Simulation summary

- Co-doped Σ11 (113)[1-10] symmetric tilt grain boundary in fcc Ir, most compressed Ir substitutional site, solute coverage 1/0.86 nm⁻²: r2SCAN meta-GGA (remark: this method missed its lab check) segregation energy from a substitutional site in bulk Ir (negative if bound) -0.06 eV